| Formula | Space group | Case | Functional | Result |
|---|---|---|---|---|
| AlGa₂In₂As₅ | R3m | +1% uniaxial deformation along [11-20] | PBEsol | cell parameter along the c axis 50.55 angstrom; D_calc 5.113 g/cc; mean nearest-neighbour (NN) spacing 2.487 angstrom; distance from arsenic to the closest atom in its first coordination shell 2.444 angstrom; longest As bond length in the first coordination shell 2.637 angstrom; average strain perpendicular to the loading direction -0.265 % |
| ZnCdO₂ | P3m1 | +1.5% (10-10) biaxial strain | PBEsol | cell parameter along the c axis 5.721 angstrom; D_calc 6.188 g/cc; mean nearest-neighbour (NN) spacing 2.023 angstrom; distance from oxygen to the closest atom in its first coordination shell 1.947 angstrom; longest O bond length in the first coordination shell 2.208 angstrom; out-of-plane strain normal to (10-10) -1.981 % |